RPBE at r2SCAN's lattice predicts that the v_{Si}–B_{Si} complex in c-silicon (defect charge -1, point group C3v) (remark: the ground state's spin is unsure) has a mean distance from B to 3 Si neighbours (for the defect's B, 64-site cell) of 2.035 Å.
PBEsol at r2SCAN's lattice gives B on C's site next to O on C's site in 4H-SiC (P63mc) (4H polytype, charge +1, Cs symmetry) a mean distance from B to 3 Si neighbours (for the defect's B) of 1.891 Å and a mean distance from O to 3 Si neighbours (for the defect's O) of 1.935 Å.